First-principles data

Compound  Method  Remark  Maximum energy along the proposed reaction path, relative to the gas-phase reactant [eV]
the reaction Al(CH3)2(Cp)* → Al(CH3)2* + (Cp)* on Al-terminated NiAl(100)  r²SCAN+rVV10//rev-vdW-DF2  the same calculation in rev-vdW-DF2 missed its lab check; no saddle was found on the path  -2.68
RhCl(PF3)2* dissociation into RhCl(PF3)* and PF3* on Rh(211)  RPBE//rev-vdW-DF2  it probably has a faster way to split; no saddle, as the path falls straight to the products  -1.99